{"formula": "the gas-phase dissociation SnCl3(SMe) → SnCl3 + SMe", "xc": "CCSD(T)//ωB97X-D3(BJ)", "remark": "not checked against measurements", "BDE at 0 K [eV]": 2.81}
{"formula": "gas-phase dissociation BMe2(NC4H8) → BMe(NC4H8) + CH3", "case": "ligand: pyrrolidino", "xc": "PBE0-D3(BJ)//ωB97X-D3(BJ)", "remark": "not checked against measurements", "BDE at 0 K [eV]": 4.27}
{"formula": "gas-phase reaction NbF5(C5H5N) → NbF5 + C5H5N", "case": "py: pyridine", "xc": "B2GP-PLYP-D3(BJ)//ωB97X-D3(BJ)", "remark": "not checked against measurements", "BDE at 0 K [eV]": 1.39}
{"formula": "the gas-phase dissociation SnMe2(OMe)2 → SnMe(OMe)2 + CH3", "xc": "CCSD(T)//ωB97X-D3(BJ)", "remark": "not checked against measurements", "BDE at 0 K [eV]": 2.95}
{"formula": "gas-phase dissociation ScCp2(SiH3) → ScCp2 + SiH3", "xc": "ωB97M-V//ωB97X-D3(BJ)", "remark": "not checked against measurements", "BDE at 0 K [eV]": 2.46}
{"formula": "gas-phase dissociation Ru(CO)4(py) → Ru(CO)3(py) + CO", "case": "py: pyridine", "xc": "PBE0-D3(BJ)//ωB97X-D3(BJ)", "remark": "not checked against measurements", "BDE at 0 K [eV]": 1.25}
{"formula": "gas-phase dissociation Ga(MeCp)Me → GaMe + MeCp", "xc": "CCSD(T)//ωB97X-D3(BJ)", "remark": "not checked against measurements", "BDE at 0 K [eV]": 1.20}
{"formula": "gas-phase dissociation Y(OH)(OiPr)2 → Y(OiPr)2 + OH", "xc": "r2SCAN-D4//ωB97X-D3(BJ)", "remark": "not checked against measurements", "BDE at 0 K [eV]": 5.08}
{"formula": "gas-phase dissociation Ti(OMe)4(NHMe2) → Ti(OMe)3(NHMe2) + OCH3", "xc": "r2SCAN-D4//ωB97X-D3(BJ)", "remark": "not checked against measurements", "BDE at 0 K [eV]": 4.03}
{"formula": "gas-phase dissociation SnCl3(OEt) → SnCl3 + OEt", "xc": "CCSD(T)//ωB97X-D3(BJ)", "remark": "not checked against measurements; a structure keeps a stray imaginary mode", "BDE at 0 K [eV]": 3.25}
{"formula": "the gas-phase dissociation SeMe(tBu) → SeMe + tBu", "xc": "r2SCAN-D4//ωB97X-D3(BJ)", "remark": "not checked against measurements", "BDE at 0 K [eV]": 2.21}
{"formula": "gas-phase dissociation FeCpEt(CO)2 → FeCp(CO)2 + C2H5", "xc": "r2SCAN-D4//ωB97X-D3(BJ)", "remark": "not checked against measurements", "BDE at 0 K [eV]": 1.61}
{"formula": "Cr(CO)3(N2) + CO dissociation channel of the isolated Cr(CO)4(N2) molecule", "xc": "r2SCAN-D4//ωB97X-D3(BJ)", "remark": "not checked against measurements", "BDE at 0 K [eV]": 1.80}
{"formula": "gas-phase dissociation BCpMe2 → BMe2 + Cp", "xc": "ωB97M-V//ωB97X-D3(BJ)", "remark": "not checked against measurements", "BDE at 0 K [eV]": 3.69}
{"formula": "gas-phase dissociation GeMe3(dmp) → GeMe2(dmp) + CH3", "case": "dmp: 3-dimethylaminopropyl", "xc": "r2SCAN-D4//ωB97X-D3(BJ)", "remark": "not checked against measurements", "BDE at 0 K [eV]": 3.10}
{"formula": "La(NCO)2 + NCO dissociation channel of the isolated La(NCO)3 molecule", "xc": "r2SCAN-D4//ωB97X-D3(BJ)", "remark": "not checked against measurements", "BDE at 0 K [eV]": 5.06}